{"compound": "In5GaP5Sb", "space_group": "Pmm2", "system": "neutral In vacancy (site 2 of 5), 24-atom cell", "method": "HSE06", "computed occupied-unoccupied gap [eV]": 0.000}
{"compound": "C2Co4FeRuSc2", "space_group": "I4/mmm", "method": "r²SCAN", "bulk modulus K [GPa]": 200}
{"compound": "Hf2Ni3CuAl2", "space_group": "P3m1", "system": "(11-20) surface, 4.1 Å film", "method": "HSE06", "density of states within about 0.2 eV of the Fermi energy [states/eV per atom]": 0.541}
{"compound": "AgCuLi4", "space_group": "Amm2", "method": "HISS", "remark": "doubtful: the cell and its end members may not have kept one structure", "mixing energy relative to Ag5Cu and Li5Cu in the Amm2 structure [meV/atom]": -85.99}
{"compound": "PdScY", "space_group": "P-62m", "system": "(10-10) surface plane, 6.1-Å-thick slab", "method": "PBEsol", "surface formation energy [J m⁻²]": 1.3}
{"compound": "TaAs", "space_group": "P63/mmc", "method": "HSE06", "computed bandgap energy [eV]": 0.0}
{"compound": "BaMg6Zn4", "space_group": "P-6m2", "system": "copper dopant on a zinc site (Cu_Zn) (8-fold site), 1 out of 12", "method": "HSE06", "density of states within about 0.4 eV of the Fermi energy [states/eV per atom]": 0.364}
{"compound": "rhombohedral lanthanum gallate", "system": "molybdenum dopant on a gallium site (Mo_Ga), 1 out of 8", "method": "vdW-DF2", "remark": "doubtful: it includes the strain energy of another functional's geometry", "ΔE_sub [eV]": 0.2}